interstitial Ir in amorphous Y₂Si₂O₇, total cell charge 0, mean over cells of the lowest-energy site
functional: r2SCAN
remark: a learned potential made the glass
Ir Bader charge: -0.14 e
N↑ − N↓: 1 μ_B

interstitial Ir in amorphous ZnSnO₃, net charge +3, mean of the cells
functional: r2SCAN
remark: a learned potential made the glass
q_Bader(Ir) at the starting point of migration: 1.43 e
M_tot at the migration IS: 0.0 μ_B
nearest-neighbor distance of Ir in the initial state of migration: 1.94 angstrom
elastic strain energy of the glass network at the start of migration: 5.27 eV

molybdenum silicide (Mo₃Si) in Pm3̄n, iridium dopant on a molybdenum site
functional: r2SCAN
net Bader charge of iridium: -1.15 e
local magnetic moment on Ir: 0 μ_B
trace of the relaxation volume tensor: -0.5 Å^3
minimum Ir-Mo distance: 2.49 angstrom
minimum Ir-Si distance: 2.72 angstrom

pristine iridium (111) substrate, surface Ir atom (bonded to 9 Ir, and to Cl of the adsorbate; 0.1 Å above the adsorbate-free surface's top heavy atom; one of 4 alike) beside intact adsorbed WCl6, surface coverage 0.98 nm⁻²
functional: r2SCAN on r2SCAN+rVV10 geometries
remark: at best metastable, as a reacted form is lower
Q_Bader of Ir (ground state): 0.09 e
q_Bader(Ir) with the core hole (hole charge included): -0.07 e